Computed values

a pseudomorphic Ru bilayer on the Rh(111) surface was studied in DFT-PBEsol (remark: the added element's arrangement is assumed), where its WF equals 5.0 eV.
Within optB88-vdW//rev-vdW-DF2, the (110) Ni1 Si1 surface (No. 62) (outer planes as cut: Si/Si/Ni2/Si at depths of 0.0/0.4/0.9/1.4 Å, axes: 5.2 × 3.4 × 5.6 Å) (remark: not checked against measurements) is found to have a WF of 4.8 eV. In the lab, Ni1 Si1 (Pnma) shows a work function of 4.82 eV.
The (10-10) surface of Pd2Si (P-62m) (outer planes as cut: Si/Pd/Pd2Si/Pd at depths of 0.0/0.4/1.9/3.4 Å) was studied in RPBE//rev-vdW-DF2 (remark: not checked against measurements), where its WF equals 4.5 eV. Experiment gives Pd2Si (P-62m) a work function of 5.1 eV.
The (113) surface of NiSi2 (fluorite structure, unreconstructed, terrace ending in a whole Si-Ni-Si layer, vicinal to (111), third lowest-energy edge termination in PBEsol at midway chemical potentials, whose least coordinated atom is Ni with 4 neighbours, with 1 fewer Si atom per period than the crystal and its terraces would have) was studied in LDA on rescaled PBEsol geometries (remark: not checked against measurements), where its WF equals 4.7 eV.
the (112) Ir surface (No. 225) (unreconstructed (111) vicinal) was studied in RPBE on rescaled PBEsol geometries (remark: not checked against measurements), where its WF equals 5.1 eV. Experiment gives Ir (fcc, Fm-3m) a work function of 5.3 eV (polycrystal).
Cu(100) with a top layer of composition Cu0.75In0.25 was studied in r²SCAN+rVV10 (remark: the added element's arrangement is assumed), where its WF equals 4.5 eV.
Within r²SCAN+rVV10, W(110) with a top layer of composition W0.75Ga0.25 (remark: the added element's arrangement is assumed) is found to have a WF of 4.8 eV.
The (4 3 -1) surface of MoSi2 (C11b structure, unreconstructed, vicinal to (110), lowest-energy edge termination in PBEsol at midway chemical potentials, whose least coordinated atom is Si with 5 neighbours, stoichiometric) was studied in DFT-PBEsol (remark: not checked against measurements), where its WF equals 4.3 eV.